r2SCAN on HSE06 geometries run on diamond (carbon), substitutional sulfur dopant, charge +1, spin 1/2, about C3v symmetry, nucleus: C with 4 C at 1.53 to 1.56 Å, 2.45 Å from the atom with the most spin, mean of 3 alike finished: net spin on the atom (in its Voronoi cell) = 0.025 electrons
r2SCAN meta-GGA run on H interstitial in an amorphous In-Ge mixed oxide (In:Ge = 5:1 by moles of metal), charge -1, as a hydroxyl whose O is bonded to In at 2.19 Å, In at 2.28 Å, In at 2.28 Å, with the next O 1.6 Å from H (remark: a learned potential made the glass; this method's wavenumbers just missed their lab check) finished: harmonic O-H stretch wavenumber = 3055 cm-1, O-H bond length = 0.997 Å, Bader charge of H = 0.62 e
LAK + Landauer transport run on fcc Cu with Zn at its Σ27 (115)[1-10] symmetric tilt grain boundary, substituting for Cu, 1.0 solute atoms per nm² (remark: the same calculation in r2SCAN missed its lab check on pure metals' clean boundaries; may depend on the cell's size; may not be converged; the boundary changed form in its last relaxation) finished: specific resistance added to the clean boundary's = 0 fΩ m², specific resistance = 0.124 fΩ m², mean electron reflection probability = 12.3 %, Landauer conductance per area = 0.9885 ×10¹⁵ S/m²
r2SCAN on HSE06 geometries run on α-Al2O3 (R-3c), Cr on Al's site, charge +1, spin 1, about C1 symmetry, nucleus: Cr with 6 O at 1.84 to 1.96 Å, part of the defect and with the most spin (remark: transition-metal guests' couplings missed their lab check; the orbital term is left out, and may be large; in a test radical the isotropic part was over 25% off the all-electron value) finished: axial ⁵³Cr hyperfine coupling b (A∥ = a + 2b) = 9.07 MHz